Compound & Space group & System & Method & Remark & Result \\
\hline
Ta2NbC3 & P-3m1 & - & GGA-PBE & - & lowest ω$_{opt}$(Γ) (< 0 if imaginary) 102.7 cm^-1 \\
fergusonite YNbO$_{4}$ & C2/c & - & r2SCAN meta-GGA & - & Voigt–Reuss–Hill shear modulus 63.46 GPa; VRH-averaged elastic modulus E 166.9 GPa; ν$_{H}$ 0.315; v$_{L}$ (polycrystal) 6.523 km/s; transverse elastic wave velocity in the polycrystal 3.388 km/s; Debye temperature from elastic constants 489.0 K \\
ZrBr$_{2}$Cl$_{2}$ & P2 & - & PBE+D3(BJ) & - & ρ$_{calc}$ 3.570 g cm⁻³; ⟨d$_{NN}$⟩ 2.471 Å; unit-cell parameter a 6.340 Å; lattice parameter b 7.640 Å; c 6.435 Å; conventional unit cell angle β 106.1 degrees \\
TaVSe8 & P422 & - & GGA-PBEsol & doubtful: it includes the strain energy of another functional's geometry & enthalpy of formation -0.48 eV atom⁻¹ \\
GeBiSbSe4 & R3m & sheet, 2 layers & DFT-LDA & doubtful & WF 4.70 eV \\
WMoO6 & Pm & sheet, 2 layers & PBE0@PBE & doubtful & electron affinity χ 7.43 eV \\
CrN & P$\bar{6}$m2 & (11$\bar{2}$0) slab, film 6.7 angstroms in thickness & r2SCAN+rVV10 & doubtful: it includes the strain energy of another functional's geometry & γ$_{surf}$ 3.14 J m-2 \\
matlockite-type SrFCl & - & $\mathrm{Te_{Cl}}$, 1/8 substitution & r2SCAN meta-GGA & - & unit-cell parameter a 4.154 Å; c 7.231 Å; mean distance between the dopant and its 13 nearest neighbours 3.441 Å; volume change per atom 4.889 % \\
InGa2PAs2 & Imm2 & - & r2SCAN meta-GGA & - & calculated E$_{gap}$ 0.94 eV \\
wurtzite SiGe & P63mc & - & PET-OMAD-S (machine-learned potential) & - & mean atomic volume 21.2 A^3/atom \\
Cd3PbSe4 & Pm-3m & - & PET-OMAD-S (machine-learned potential) & - & mean atomic volume 23.8 A^3/atom \\
NaLiTaNbO$_{6}$ & R3 & - & MACE-MPA-0+D3(BJ) (machine-learned potential) & - & enthalpy of formation -2.75 eV atom⁻¹ \\